{"compound": "TiN", "space_group": "Fm-3m, #225", "system": "ordered alloy formed by replacing 1 out of every 8 Ti atoms with Nb, neutral Ti7NbN8 cell of symmetry Fm-3m, in tension along [100], other stresses relaxed", "method": "r²SCAN", "remark": "not checked against measurements; earlier instabilities weren't tested; the pure host has one before its peak", "ideal tensile strength σ_ideal at the first Cauchy stress maximum [GPa]": 33.9, "critical engineering strain εc at peak tensile stress [%]": 13.6}
{"compound": "α-GaN", "system": "vacancy–Fe defect pair (Vac_N–Fe_Ga), net magnetization 5 μB (q = +3), 4 μB (q = +2), metastable geometry for q = +3", "method": "HSE", "remark": "one charge would lose its carrier to a band; such energies were too low in their lab check", "vertical transition energy for radiative electron capture, initial charge state +3 [eV]": 2.87, "vertical photoionisation energy for hole release from charge state +3 [eV]": 0.34}
{"compound": "a C dangling bond (backed by three Si, a C adatom over a second-layer C) with added F near the interface of SiO2 on the polar faces of 4H-SiC (model 2)", "system": "0.4 Å into the amorphous SiO2 from interface 1, the Si face, (0001), of 4H-SiC against SiO2", "method": "r²SCAN", "remark": "one site in one model; the site was built around H, so may be tight; a lower structure may be missing; not checked against measurements", "Eb (positive = bound) vs. F_i at 7.2 Å depth in 4H-SiC, EF = E_VBM of 4H-SiC [eV]": 2.98, "binding energy of F (positive for bound) referenced to the F interstitial 7.2 Å deep in 4H-SiC, EF at midgap of 4H-SiC [eV]": 4.04, "Eb (positive = bound) vs. F_i at 7.2 Å depth in 4H-SiC, EF = E_CBM of 4H-SiC [eV]": 3.49}
{"compound": "beta-Ga₂O₃", "space_group": "C2/m, #12", "system": "Sb at the Ga position (Sb_Ga), charge +1, spin 1/2, on the Ga site with 6 O at a mean 2.00 Å, about Cs symmetry, nucleus: Ga with 4 O at 1.82 to 1.86 Å, 3.37 Å from the atom with the most spin, mean of 2 alike", "method": "DD-PBE0 on HSE06 geometries", "remark": "this charge is never the stable one", "e²qQ/h for ⁶⁹Ga [MHz]": 17.2, "Voronoi atomic spin population ρ [electrons]": 0.005}
{"compound": "CoSi2", "space_group": "Fm-3m", "system": "H trapped at a vacancy of Si", "method": "r²SCAN+rVV10 on rescaled r²SCAN geometries", "remark": "not checked against measurements", "common logarithm of the vacancy content per matrix atom that puts half of the H in H–vacancy complexes at 100 °C": -13.6, "common logarithm of the vacancy content per matrix atom that puts half of the H in H–vacancy complexes at 400 °C": -7.7, "common logarithm of the vacancy content per matrix atom that puts half of the H in H–vacancy complexes at 800 °C": -5.0}
{"compound": "near-interface indium dangling bond (backed by two arsenic atoms and one oxygen atom) in a stack of HfO₂ on indium-terminated InAs(001)", "system": "0.3 Å into the InAs from interface 1, the upper cation-terminated (001) face of InAs against HfO2, total charge 0, reaction: In• + HCl → In-Cl + H", "method": "LC-ωPBE", "remark": "one path at one site in one model; the released atom ends up bonded, not free; an end point may not be fully relaxed; not checked against measurements", "EIS − E(DB⁰) − E(HCl, gas) [eV]": 0.92, "energy of the transition state with respect to the neutral dangling bond plus free HCl [eV]": 1.06}
{"compound": "bare Cu(111) slab", "system": "surface Cu atom (bonded to 8 Cu, and to Al of the adsorbate; level with the adsorbate-free surface's top heavy atom; one of 3 alike) beside the adsorbed product of the step AlMe* → Al* + Me* (earlier: AlMe3 monomer dissociates at its bond to Me, then the fragment gives Me to the face), at a coverage of 1.14/nm²", "method": "r²SCAN ΔSCF on r²SCAN+rVV10 geometries", "remark": "its lab check passed, but had no case like this; the product may have lower forms", "BE(Cu 2p3/2) relative to the Fermi edge with single-line experimental calibration [eV]": 932.70, "EB(Cu 2p3/2) − EB(substrate Cu 2p3/2) [eV]": -0.11, "Cu 2p3/2 XPS shift due to initial-state effects, measured from the substrate's own peak [eV]": -0.19, "final-state (screening) contribution to the Cu 2p3/2 binding energy shift from the substrate line [eV]": 0.08}
{"compound": "FE-phase ZrO₂ (Pca21) with [Al] = 12.5% of cation sites, compensating [V_O] = 3.12% of O sites and the dopants filling consecutive cation c-planes one by one", "system": "relaxed lattice, Zr₂₈Al₄O₆₂ simulation cell", "method": "r²SCAN+rVV10", "remark": "the polar phase is strongly distorted", "average effective coordination number of Al": 4.5, "d_mean(Al), bond length [Å]": 1.844, "average effective coordination number of Zr": 6.4, "d_mean(Zr), bond length [Å]": 2.134, "average effective coordination number of O": 3.1, "d_mean(O), bond length [Å]": 2.085}